{"formula": "Au₃Cr₇O₁₂", "sg": "P6₃/mcm", "case": "transition: Néel", "xc": "HSE06 fit to orders", "θCW (HSE06, fit to magnetic configurations) [K]": -263}